Simulation summary

Formula & System & Method & Remark & Log10 of an upper bound on the total one-step unimolecular decomposition rate in s⁻¹ (100 °C) & Log10 of an upper bound on the total one-step unimolecular decomposition rate in s⁻¹ (200 °C) & Log10 of an upper bound on the total one-step unimolecular decomposition rate in s⁻¹ (300 °C) & Log10 of an upper bound on the total one-step unimolecular decomposition rate in s⁻¹ (400 °C) & Temperature at which an upper bound on the total one-step unimolecular decomposition rate reaches 0.01 s⁻¹ [°C] \\
\hline
gaseous cyclo[C(CHCH3)CHCHCHCH] & N2 bath gas at 100 Pa, reactant at 10 Pa & unimolecular rate theory on ωB97M(2)//PBE0-D3(BJ) & the same calculation in ωB97M-V missed its lab check on main-group rates; faster routes may be missing & -30.5 & -20.5 & -14.0 & -9.4 & 660 \\